DFT results

With r2SCAN+rVV10, we obtain for the clean Mo(100) surface after uptake of 5.1 N atoms/nm² (0.79 nm² cell) (remark: from a provisional projection; r2SCAN+rVV10's magnetism here may be an artefact) an average ICOHP of the N-Mo bonds for added N coordinated to 5 Mo of -3.23 eV and an ICOBI_avg (N–Mo) for added N with 5 N–Mo bonds of 0.50.